rhombohedral KBa2AgBr6 [R3, rhombohedral] by DFT (PBEsol) -> cell volume per atom 36.7 A^3/atom
cubic Cd4SiGeO8 [F-43m, cubic] by r2SCAN meta-GGA -> softest optical mode frequency at q = 0 (negative if unstable) 59.94 cm⁻¹, mean electronic dielectric constant ε_∞ 4.182, isotropically averaged refractive index n(λ → ∞) 2.045, birefringence (n_e − n_o) 0.000
monoclinic LaAl [P21/m, monoclinic] by DFT-LDA -> cell volume per atom 27.5 A^3/atom
orthorhombic PtCd3 [Pmmm, orthorhombic] by TPSS -> theoretical bandgap 0.00 eV
LaGaGe [P6/mmm] by MACE-MPA-0 (machine-learned potential) -> incompressibility 67 GPa
triclinic LuO2 [P-1, triclinic] by mTASK -> average DOS within approximately ±0.2 eV of the Fermi level 0.463 states/eV per atom
rhombohedral CdZn3Si2O8 [R-3m, rhombohedral] by r2SCAN meta-GGA -> electron effective mass 0.32 m_0
orthorhombic Ta2WCO2 [Amm2, orthorhombic] by OFR2 (remark: doubtful: it includes the strain energy of another functional's geometry) -> heat of formation -0.98 eV per atom
trigonal ordered In0.25Al0.75Sb [P3m1, trigonal], +3% biaxial strain in the (11-20) plane by HSE06 hybrid DFT -> theoretical bandgap 0.88 eV
rhombohedral ordered Mg0.5Cd0.5O [R-3m, rhombohedral], +2% biaxial strain in the (0001) plane by r2SCAN meta-GGA -> E(ε) − E(0) 7.488 meV per atom, mean in-plane stress (negative in compression) 5.423 GPa
orthorhombic Ga4BSb5 [Imm2, orthorhombic] by PET-OMAD-S (machine-learned potential) -> Voigt–Reuss–Hill shear modulus 30.42 GPa, VRH Young's modulus 77.00 GPa, isotropic Poisson ratio (VRH) 0.266, Vickers hardness predicted by an empirical model 4.593 GPa, v_L (polycrystal) 4.075 km s⁻¹, polycrystalline shear wave velocity 2.302 km s⁻¹
rhombohedral Au3VSSe3 [R3m, rhombohedral] by PET-OMAD-S+D3(BJ) (machine-learned potential) -> elastic tensor component C44 22.44 GPa, isotropic Poisson ratio (VRH) 0.304, v_L (polycrystal) 2.883 km s⁻¹, polycrystalline shear wave velocity 1.529 km s⁻¹, θ_D from elastic constants 175.3 K